Q: What does r2SCAN give for Ta at infinite dilution in L12 AuCu3 in Pm-3m (remark: it replaces Au; with a chemical potential of -0.17 eV for the replaced atom)?
A: The heat of solution from its element is 1.26 eV.

Q: What does r2SCAN give for the L21 GaNi2Ta (100) surface (terminated by half a plane of Ni over TaGa)?
A: The outer atoms move out from slab middle (Ni) is -0.23 Å.

Q: What does r²SCAN with HSE06 band edges give for a terbium-on-strontium substitution (TbSr) in Cu2O14Sr9Zn4 in C2/m (4i site at (0.19, 0, 0.73)) (remark: 4f levels left out)?
A: The transition level above valence band (+1/-1) is 3.25 eV and the transition level below conduction band (+1/-1) is 0.38 eV.

Q: What does r2SCAN give for the (001) surface of EuNi2P4 in Fddd (ending in Eu over 2 P and, on the other side, ending in 2 P over Ni)?
A: The mean surface energy is 0.97 J/m² and the mean tensile surface stress averaged over directions is -1.0 N/m.

Q: What does HSE06 give for the CdCl5Cs3 (100) surface in I4/mcm (terminated by Cs (out of CsCl2) over 2 Cl (out of CsCl2) and CsCdCl, from the bulk band edges)?
A: The ionization potential is 5.2 eV.

Task: estimate the r²SCAN+rVV10 result for C5H4AgN2O6Re in P21/c.
Answer: formation energy -0.6 eV/atom

Q: What does r²SCAN with HSE06 band edges give for S on P's site in Ag3Sn2Ge3P6 in I-43m (in the growth that favours it most) (remark: further charges may be stable)?
A: The formation energy with Fermi level in mid gap is 1.25 eV.

Task: estimate the r²SCAN+rVV10 result for the (100) surface of GeS in P4/nmm (ending in GeS over GeS).
Answer: outer atoms move out from slab middle (Ge) 0.15 Å and outer atoms move out from slab middle (S) -0.28 Å